Q: What does r²SCAN+rVV10 give for the reaction La-O-H* + GaMe3 → La-O-GaMe2* + CH4 (next cycle's ligand exchange; following O-H* + LaCp3 → O-La(C5H5)2* + CpH and then O-La(C5H5)2* + H2O → O-La(C5H5)(OH)* + CpH and then O-La(C5H5)(OH)* + H2O → O-La(OH)2* + CpH; the grafted La is bonded to two O and two OH of the surface) on α-cristobalite SiO2(101) surface with 4.9 single silanol groups/nm² (1.63 nm² surface cell) (remark: the starting surface has a lower form)?
A: The saddle-point distance R(H···C) of the bond formed in the reaction is 1.42 angstrom, the saddle-point distance R(Ga···O) of the bond formed in the reaction is 1.94 angstrom, the TS bond length of the scissile O-H bond is 1.26 angstrom, the TS bond length of the scissile Ga-C bond is 2.22 angstrom and the TS imaginary frequency (lower bound) is 1356 cm⁻¹.

Task: estimate the r²SCAN with half a core hole result for an O atom (neighbours Ga at 1.87 Å (which has 4 O), In at 2.11 Å (5 O), In at 2.19 Å (6 O); 2.53 Å from the defect) at an O vacancy (charge +2; the missing O was bonded to 3 Ga; nearest metals Ga at 1.9 Å, Ga at 2.2 Å, Ga at 2.6 Å, In at 2.8 Å and Ga at 3.1 Å) in amorphous In-Ga oxide (In:Ga = 1:2) (remark: such values missed their lab check; a learned potential made the glass; includes a lasting rearrangement of the glass).
Answer: E_onset(with defect) − E_onset(without defect) for the same atom's O K-edge absorption 0.00 eV and O K-edge NEXAFS centroid shift referenced to the same atom without the defect -0.31 eV

Task: estimate the r²SCAN+rVV10 result for (111)-oriented polar orthorhombic HfO2 (space group Pca2_1) between short-circuited (0001)-oriented cobalt electrodes (6 cation planes thick, hcp Co strained to fit the film, abrupt single-domain model, polarization counted from cubic fluorite, at the interface that the polarization points away from) (remark: not checked against measurements; an electrode reconstructed).
Answer: areal number density of film O to electrode Co contacts 13.4 per nm², shortest O(film)–Co(electrode) distance 1.97 angstrom, average O(film)–Co(electrode) contact distance 2.09 angstrom, areal number density of film Hf to electrode Co contacts 29.0 per nm², shortest Hf(film)–Co(electrode) distance 2.91 angstrom and average Hf(film)–Co(electrode) contact distance 3.18 angstrom

Q: What does PBEsol + harmonic transition-state theory on rescaled r²SCAN geometries and vibrations give for boron interstitial migration in AlSc (Pm-3m) (in 1 bar B2H6 + 1 bar H2, dilute limit assumed, compound phases excluded) (remark: not checked against measurements; the whole cell distorts at a saddle, so it may depend much on the cell's size; beyond the dilute limit, so only a formal value)?
A: The log10 permeability in atoms/(m·s) at 800 °C is 20.1.

Q: What does DFT (r2SCAN) give for S trapped at a vacancy of Mo in MoSi2 (I4/mmm) (S next to 5 Si)?
A: The shortest sulfur-silicon distance is 2.08 angstrom and the off-centre distance of sulfur from the closest ideal molybdenum site (vacated) is 0.85 angstrom.

Q: What does RPBE//rev-vdW-DF2 give for the SiH3Cl* → SiH2Cl* + H* step on IrSi(011) with Si termination, axes b < a < c, and 8.9 Cl per nm² preadsorbed (1.57 nm² surface supercell) (remark: not checked against measurements; the layer rearranges into a higher form than its reference, and a lower one may exist)?
A: The ΔrE for separately adsorbed species is 0.02 eV.

Task: estimate the r²SCAN+rVV10//rev-vdW-DF2 result for the elementary step CH3CH(CH3)OH(ad) → CH3CH(CH3)O(ad) + H(ad) on acac-modified Ir(111) (ligand density 3.1 nm⁻²) (1.61 nm² cell, acac: acetylacetonate) (remark: the same calculation in rev-vdW-DF2 missed its lab check on clean surfaces' barriers; the layer has a lower arrangement that the search missed; the search may have missed a lower arrangement of the layer).
Answer: activation barrier relative to the adsorbed reactant 1.02 eV and ETS relative to the gas-phase reactant 0.22 eV

Task: estimate the hybrid DFT (HSE06) result for substitutional mercury on the tin site (Hg_Sn) in rutile tin(IV) oxide (P4_2/mnm) (charge-state-specific ground-state geometry) (remark: the supercell may bias an open shell's anisotropy; it may have changed its form; not checked against measurements).
Answer: ΔE_form (+2% biaxial strain, (001) plane, q = -1, EF at VBM) -312 meV